DFT-PBEsol predicts that IrCo2Ni (R-3m) (remark: not the ground state) has a calculated electronic band gap of 0.0 eV. SevenNet-l3i5+D3(BJ) (machine-learned potential) predicts that Cd₃Se₂Te (#36) (under biaxial strain of -1% in the (010) plane) has a total energy per atom referenced to zero strain of 1.319 meV atom⁻¹ and an average of the two in-plane principal stresses (tension taken as positive) of -0.691 GPa.